First-principles data

According to DD-PBE0 on HSE06 geometries, Mg on Zr's site next to a vacancy of O in monoclinic ZrO2 in P21/c (charge +1, spin 1/2, on the O site with 3 Zr at a mean 2.09 Å, about C1 symmetry, nucleus: Zr with 7 O at 2.03 to 2.27 Å, 2.21 Å from the atom with the most spin) (remark: this charge is never the stable one; the isotropic part is numerically unsure by about 3 MHz; the isotropic part lacks core polarization) has an isotropic component of the ⁹¹Zr hyperfine tensor of 9.21 MHz.